Simulation summary

Calculations on sodium lanthanum titanate (NaLaTi2O6) in P4/mmm (shear strain of +3.6% between the [100] and [001] directions) with PBEsol yield a theoretical minimum direct energy gap of 2.094 eV.

With PET-OMat-S (machine-learned potential), we obtain for TaWAs2 in Pmm2 (remark: without LO-TO splitting) a maximum zone-center phonon frequency (no LO-TO splitting) of 262 cm⁻¹.

With LAK, we obtain for K4Cl3Br in Pmmm (-1.2% biaxial strain in the (010) plane) a CBM effective mass of 0.38 m₀.

With CHGNet 0.3.0 (machine-learned potential), we obtain for Se4 Ta1 V1 in Cmmm (under uniaxial strain of -0.75% in the [001] direction) a mean atomic volume of 22.8 Å^3/atom.

With PBE, we obtain for Ba2SnTiO6 in P4/mmm (started as Pmm2) a formation energy of -2.63 eV per atom.

With LDA, we obtain for S2 Se2 Ta1 Ti1 in P3m1 (remark: doubtful: it includes the strain energy of another functional's geometry) a formation energy of -1.09 eV per atom.

With r2SCAN, we obtain for a sheet of WNbS2Te2 (remark: doubtful) a work function of 4.89 eV.

With HSE06@PBE, we obtain for ordered KTa0.5Nb0.5O3 in R3m a theoretical minimum direct energy gap of 4.076 eV.

Calculations on La2 Pd2 Sn1 Zn1 in Pc ((100) biaxial strain, ε = +1.2%) with PBEsol yield a mean atomic volume of 22.8 Å^3/atom.

With r2SCAN, we obtain for lanthanum orthotantalate (LaTaO4) in P2/c a D_calc of 7.691 g cm⁻³, an avg. NN distance rNN of 2.007 Å, a length of lattice vector a of 5.321 Å, a b of 5.718 Å, a lattice constant c of 5.485 Å and a lattice angle β of the conventional cell of 96.63 °.

With PBE, we obtain for ordered Hf0.2Zr0.8N in I4/m ((100) biaxial strain, ε = +1.2%) a density of electronic states g(E) within roughly 0.2 eV on either side of the Fermi level of 0.347 states/eV per atom, an E_strained − E_unstrained of 5.160 meV/atom and a mean in-plane stress σ∥ (positive = tensile) of 5.910 GPa.

With r2SCAN, we obtain for MgZnO2 in R-3m (remark: doubtful: it includes the strain energy of another functional's geometry) a formation energy of -2.29 eV per atom.

Calculations on cubic perovskite AgMgF3 in Pm-3m with PBE (remark: without LO-TO splitting) yield a maximum zone-center phonon frequency (no LO-TO splitting) of 486 cm⁻¹.

Calculations on an ultrathin sheet of ordered Sc2Te1.5Se1.5 with WC yield an EA of 4.87 eV.

Calculations on Co1 Cu2 Ti1 in Pmmm with MACE-MPA-0 (machine-learned potential) yield a mean atomic volume of 12.8 Å^3/atom.

With HSE06, we obtain for NaCl-type caesium iodide a theoretical minimum direct energy gap of 4.890 eV. When CsI (Pm-3m) is measured, the band gap is 6.2 eV.

With PBE, we obtain for C1 Cr4 Mo4 N7 in P3m1 ((0001) biaxial strain, ε = +1%) (remark: doubtful) a strain along the (0001) plane normal of -0.504 %.

With GW (G0W0 from LDA), we obtain for orthorhombic silicon(IV) sulfide a theoretical minimum direct energy gap of 4.694 eV.

With PBE, we obtain for Fe3 Li3 Nb1 O8 in R-3m a density of electronic states g(E) within roughly 0.4 eV on either side of the Fermi level of 0.329 states/eV per atom and a maximum atom-resolved spin moment of 3.866 Bohr magnetons.

With MS2, we obtain for Mo2 Ni1 Ru2 Si4 in P3m1 a density of electronic states g(E) within roughly 0.2 eV on either side of the Fermi level of 0.621 states/eV per atom.

Calculations on Sc2In2AlN5 in I4mm (+0.8% uniaxial strain along [001]) with PBE (remark: doubtful: the gap is so narrow that the bands may be inverted) yield a CBM effective mass of 0.28 m₀.

With PET-OMat-S+D3(BJ) (machine-learned potential), we obtain for ordered W0.5Mo0.5S1.25Se0.75 in Pm (under uniaxial strain of +2.4% in the [100] direction) an E_strained − E_unstrained of 5.967 meV/atom and a uniaxial tensile stress (negative in compression) of 4.274 GPa.

Calculations on ordered GeS0.5Se0.25Te0.25 in Pm (under uniaxial strain of -2% in the [100] direction) with rev-vdW-DF2 yield a longest Se bond length in the first coordination shell of 2.612 Å and an average strain perpendicular to the loading direction of 0.649 %.

With PBE, we obtain for an ultrathin sheet of Al1 B1 N2 an ionization potential (IP) of 5.36 eV.